rev-vdW-DF2 on r²SCAN+rVV10 geometries predicts that one CH4 molecule on freestanding O-doped porous monolayer h-BN (one N and the three adjacent atoms removed, O substituting for the 6 rim atoms) (remark: r2SCAN+rVV10 missed its lab check on the few such cases measured; partly strain, at r2SCAN+rVV10's lattice constant) has an ETS − E_sheet − E_gas for permeation of 1.92 eV and a translocation barrier measured from the physisorption minimum of 2.06 eV.